Calculated properties

rhombohedral NiInF₆ in R3̄
functional: PBEsol
electronic DOS in a window of about ±0.4 eV centered on the Fermi energy: 0.338 states/eV per atom
spin polarization around the Fermi energy: 85.49 %
largest atomic spin magnetic moment: 0.795 μ_B

orthorhombic SnCdCu₂S₂Se₂ in Fmm2, Bi substituting for Se (BiSe), substituted fraction x = 1/8
functional: HSE06
calculated gap between the highest occupied and lowest unoccupied levels: 0.000 eV

orthorhombic PdPtRuTa in Pmmm, neutral antisite Pd on the Pt sublattice (PdPt), 32-atom supercell, referenced to the pure elements
functional: r²SCAN
ΔEf: 0.57 eV

tetragonal VGdO₄ in I4₁/amd, Pt substituting for vanadium (Pt_{V}), substituted fraction x = 1/6
functional: DD-PBE0
calculated gap between the highest occupied and lowest unoccupied levels: 2.512 eV
net spin magnetisation per cell: 43 μ_B
largest atomic spin magnetic moment: 6.840 μ_B

(100)-oriented tetragonal Au₂RhY surface in I4̄m2, 12.5 Å thick film
functional: PBEsol
E_vac − EF: 3.90 eV

LiGdO2 in Pnma, (100) surface, 11.3 Å film
functional: PBEsol
IP: 5.53 eV

(112̄0)-oriented trigonal TiSiC₂ surface in P3m1, 8.1 Å thick film
functional: r²SCAN
average nearest-neighbour interatomic distance: 1.876 Å
geometric slab thickness excluding atomic radii: 6.767 Å
shortest interatomic distance d_min: 1.784 Å

orthorhombic In₄NiSr in Cmcm
functional: PET-OMat-S (machine-learned potential)
atomic volume: 24.2 Å3/atom

monoclinic CaKBrI₂ in P2₁/m
functional: SCAN+rVV10
calculated minimum direct band gap: 4.395 eV

triclinic Zn₄STe₃ in P1, neutral Te vacancy (VTe) (site 1 of 3), 32-atom supercell, referenced to the pure elements
functional: HSE06
ΔEf: 3.13 eV

Ca2MnBr6 in C2/m, sheet, 2 layers
functional: HSE12s
largest atomic spin magnetic moment: 4.718 μ_B

tetragonal CuAgCs₂Br₆ in I4/mmm
functional: PBEsol+DMFT
largest long-lived d-shell local moment in the paramagnetic state: 0.008 μ_B
largest instantaneous d-shell moment m_inst: 0.304 μ_B
QP mass enhancement: 1.000

BiGaO3 in Pcca, (001) surface, 19.8 Å film
functional: HISS
IP: 5.87 eV

trigonal ScMgSe₂ in P3̄m1, neutral Se vacancy (VSe) (next to 6 Mg), periodic cell with 36 atoms
functional: HSE06
electronic DOS in a window of about ±0.4 eV centered on the Fermi energy: 0.314 states/eV per atom

stibnite Sb₂S₃ in Pnma, Ir substituting for Sb (IrSb) (3-fold site), substituted fraction x = 1/24
functional: SevenNet-0 (machine-learned potential)
remark: doubtful: it includes the strain energy of another functional's geometry
energy of substitution: 0.51 eV

hexagonal Zr₄C₃Si in P6₃/mmc, neutral interstitial C (Cᵢ), periodic cell with 64 atoms
functional: r²SCAN
largest displacement magnitude among host-lattice atoms: 0.052 Å

Nb15Rh in Pm-3m, Sc substituting for Nb (site 4 of 4), 1 in 30
functional: PET-MAD-S 1.6 (machine-learned potential)
energy of substitution: 0.16 eV

(100)-oriented tetragonal CuPd₇P₂ surface in I4/mmm, 5.8 Å thick film
functional: r²SCAN
average nearest-neighbour interatomic distance: 2.420 Å
geometric slab thickness excluding atomic radii: 3.956 Å
shortest interatomic distance d_min: 2.318 Å

hexagonal Ir₃Ru₃V₂ in P6̄m2, neutral antisite vanadium on the Ru sublattice, 24-atom supercell, referenced to the pure elements
functional: mBEEF
remark: doubtful: it includes the strain energy of another functional's geometry
ΔEf: -0.72 eV

orthorhombic Ni₅Co₂Fe in Cmmm
functional: PET-OMat-S (machine-learned potential)
compression modulus: 184 GPa

(001)-oriented orthorhombic CdInBr₃ surface in Pnma, 15.1 Å thick film
functional: HSE06
calculated minimum direct band gap: 2.943 eV

Pb5GeSe6 in P-62m
functional: PBEsol
elastic-constant Debye temperature TD: 171.2 K

wurtzite AlN in P6₃mc
functional: GW (G0W0@r2SCAN)
calculated largest gap near EF: 6.062 eV
calculated gap between the highest occupied and lowest unoccupied levels: 6.062 eV
experimental value: band gap 6.2 eV (wurtzite, 300 K, direct)

(110)-oriented monoclinic Bi₅Ga₂Ba₅ surface in C2/m, 13.4 Å thick film
functional: HISS
remark: doubtful: it includes the strain energy of another functional's geometry
surface energy: 0.49 J m⁻²